Computed values

DFT-r2SCAN gives Al on Zr's site paired with one Zr vacancy in Al3Zr (I4/mmm) (D023 structure) (remark: not checked against measurements; a lower path may exist) a migration volume in the basal plane of 3.5 Å3, an effective attempt frequency from the Vineyard formula, within the basal plane of 200 THz and an absolute value of the imaginary vibrational frequency at the transition state for diffusion within the basal plane of 2.7 THz.

DFT-r2SCAN gives a V$_{\mathrm{Ru}}$ center in Ru$_2$Si (Pnma) (remark: not checked against measurements) a pressure derivative of the migration enthalpy, ∂H$_m$/∂p, for hops along b of 2.2 Å3, a harmonic transition state theory (hTST) attempt frequency for jumps along b of 14 THz and a magnitude of the imaginary frequency at the saddle point along b of 2.1 THz.